Computed values

We ran r²SCAN on Bi$_{16}$AuZr$_{15}$O$_{56}$ (P1) and found that its heat of formation is -2.5 eV/atom. We ran band alignment (HSE06, as a correction to r²SCAN+rVV10) on the Cu$_{3}$VTe$_{2}$Se$_{2}$ (110) surface (Cmm2) (against: TiO2) and found that its CBO with respect to rutile TiO$_{2}$ (HSE06, lowest-energy surface) is 1.59 eV, its VBO relative to rutile TiO$_{2}$ (HSE06, positive for a VBM below that of the rutile) is -3.77 eV and its HSE06 minimum band offset relative to rutile TiO$_{2}$ is -3.77 eV. We ran r²SCAN on TlSc8Se3S9 (P-3m1) and found that its area-weighted mean surface energy from the Wulff construction is 0.18 J/m^2, its surface area fraction of the dominant form on the equilibrium crystal shape is 74 %, its degree of flatness of the equilibrium particle shape is 7.33, its Wulff shape elongation is 1 and its formation energy of a 5 nm nanoparticle is -1.909 eV/atom. We ran r²SCAN+rVV10 on AlAsO$_{4}$ (I4$_{1}$md) and found that its vertical energy gap from the conduction band edge to the next band up is 2.89 eV, its smallest separation ΔE$_{min}$ to the next band for near-edge hole states is 0.57 eV, its m$_{h}$* along the lightest direction is 1.25 mₑ, its effective hole mass m$_{h}$* along the direction of largest mass is 1.93 mₑ, its absolute VBM offset between spin channels is 0.00 eV and its splitting between the top two valence bands at the VBM is 0.64 eV. When the (111) surface of Y2ThGeON4 (I4/mcm) is calculated with r²SCAN, the surface formation energy is 1.6 J/m^2. When Zr$_{6}$MnBi$_{2}$ (P$\bar{6}$2m) is calculated with r²SCAN, the compression modulus is 99 GPa. We ran r²SCAN+rVV10 on NbPt$_{5}$Si (P4/mmm) and found that its calculated density is 16.88 g/cm³, its cohesive energy is 6.74 eV/atom and its N(E$_{F}$) is 0.678 per eV per atom. We ran r²SCAN on the (11-2) surface of Ac2Mo3O12 (C2/c) and found that its surface formation energy is 0.6 J/m^2.